Q: What does ωB97X-D3(BJ) give for gaseous Ge(SiH3)4⁻ (doublet, anion of: tetrakis(silyl)germane)?
A: The Hirshfeld charge on the Ge atom is -0.16 e, the least positive Hirshfeld charge on one silyl ligand is -0.26 e, the most positive Hirshfeld charge on one silyl ligand is -0.16 e, the Hirshfeld spin population on the Ge atom is 0.27, the lowest Hirshfeld spin population on one silyl ligand is 0.03 and the highest Hirshfeld spin population on one silyl ligand is 0.34.

Q: What does ωB97X-D3(BJ) give for gaseous GeMe3(StBu) (name: (tert-butanethiolato)trimethylgermane)?
A: The Hirshfeld charge on the Ge atom is 0.37 e, the Hirshfeld charge on each methyl ligand is -0.09 e and the Hirshfeld charge on the tert-butanethiolato ligand is -0.12 e.

Task: estimate the ωB97X-D3(BJ) result for gaseous GeHFCl2⁺ (doublet, cation of: dichlorofluorogermane).
Answer: Hirshfeld charge on the Ge atom 0.67 e, Hirshfeld charge on the H atom 0.07 e, Hirshfeld charge on the F atom -0.15 e, Hirshfeld charge on each Cl atom 0.20 e, Hirshfeld spin population on the Ge atom 0.01 and Hirshfeld spin population on the H atom 0.00

Q: What does ωB97X-D3(BJ) give for gaseous GeMe3I⁺ (doublet, cation of: iodotrimethylgermane)?
A: The Hirshfeld charge on the Ge atom is 0.47 e, the Hirshfeld charge on each methyl ligand is 0.03 e, the Hirshfeld charge on the I atom is 0.43 e, the Hirshfeld spin population on the Ge atom is 0.01, the Hirshfeld spin population on each methyl ligand is 0 and the Hirshfeld spin population on the I atom is 0.95.

Q: What does ωB97X-D3(BJ) give for gaseous GeFBr3⁻ (doublet, anion of: tribromofluorogermane)?
A: The Hirshfeld charge on the Ge atom is 0.24 e, the Hirshfeld charge on the F atom is -0.29 e, the least positive Hirshfeld charge on one Br atom is -0.34 e, the most positive Hirshfeld charge on one Br atom is -0.28 e, the Hirshfeld spin population on the Ge atom is 0.33 and the Hirshfeld spin population on the F atom is 0.02.

Task: estimate the ωB97X-D3(BJ) result for gaseous GeH⁺ (singlet, cation of: germylidyne radical).
Answer: Hirshfeld charge on the Ge atom 1.02 e and Hirshfeld charge on the H atom -0.02 e

Q: What does ωB97X-D3(BJ) give for gaseous GeCl2Br⁻ (singlet, anion of: bromodichlorogermyl radical)?
A: The Hirshfeld charge on the Ge atom is 0.06 e, the Hirshfeld charge on each Cl atom is -0.35 e and the Hirshfeld charge on the Br atom is -0.36 e.

Task: estimate the ωB97X-D3(BJ) result for gaseous GeI2⁻ (doublet, anion of: diiodogermylene).
Answer: Hirshfeld charge on the Ge atom -0.22 e, Hirshfeld charge on each I atom -0.39 e, Hirshfeld spin population on the Ge atom 0.83 and Hirshfeld spin population on each I atom 0.09

Task: estimate the ωB97X-D3(BJ) result for gaseous GeFI2⁻ (singlet, anion of: fluorodiiodogermyl radical).
Answer: Hirshfeld charge on the Ge atom 0.07 e, Hirshfeld charge on the F atom -0.32 e and Hirshfeld charge on each I atom -0.38 e

Q: What does ωB97X-D3(BJ) give for gaseous Ge(OH) (name: hydroxogermanium)?
A: The Hirshfeld charge on the Ge atom is 0.18 e, the Hirshfeld charge on the hydroxo ligand is -0.18 e, the Hirshfeld spin population on the Ge atom is 0.93 and the Hirshfeld spin population on the hydroxo ligand is 0.07.

Q: What does ωB97X-D3(BJ) give for gaseous GeH2(py)⁺ (doublet, cation of: dihydrido(pyridine)germanium)?
A: The Hirshfeld charge on the Ge atom is 0.44 e, the Hirshfeld charge on each lone H on the central Ge is -0.01 e, the Hirshfeld charge on the pyridine ligand is 0.58 e, the Hirshfeld spin population on the Ge atom is 0.78, the Hirshfeld spin population on each lone H on the central Ge is 0.07 and the Hirshfeld spin population on the pyridine ligand is 0.08.

Q: What does ωB97X-D3(BJ) give for gaseous GeO⁻ (doublet, anion of: germanium monoxide)?
A: The Hirshfeld charge on the Ge atom is -0.41 e, the Hirshfeld charge on the O atom is -0.59 e, the Hirshfeld spin population on the Ge atom is 0.84 and the Hirshfeld spin population on the O atom is 0.16.

Q: What does ωB97X-D3(BJ) give for gaseous GeI4⁻ (doublet, anion of: germanium tetraiodide)?
A: The Hirshfeld charge on the Ge atom is 0.12 e, the Hirshfeld charge on each I atom is -0.28 e, the Hirshfeld spin population on the Ge atom is 0.17 and the Hirshfeld spin population on each I atom is 0.20.

Task: estimate the ωB97X-D3(BJ) result for gaseous GeMe3(Me-amd) (name: (N,N'-dimethylacetamidinato)trimethylgermane).
Answer: Hirshfeld charge on the Ge atom 0.45 e, least positive Hirshfeld charge on one methyl ligand -0.10 e, most positive Hirshfeld charge on one methyl ligand -0.09 e and Hirshfeld charge on the N,N'-dimethylacetamidinato ligand -0.15 e

Task: estimate the ωB97X-D3(BJ) result for gaseous GeEt (name: ethylgermanium).
Answer: Hirshfeld charge on the Ge atom 0.14 e, Hirshfeld charge on the ethyl ligand -0.14 e, Hirshfeld spin population on the Ge atom 0.90 and Hirshfeld spin population on the ethyl ligand 0.11

Q: What does ωB97X-D3(BJ) give for gaseous GeCl3(NMe2) (name: trichloro(dimethylamino)germane)?
A: The Hirshfeld charge on the Ge atom is 0.45 e, the least positive Hirshfeld charge on one Cl atom is -0.15 e, the most positive Hirshfeld charge on one Cl atom is -0.12 e and the Hirshfeld charge on the dimethylamido ligand is -0.06 e.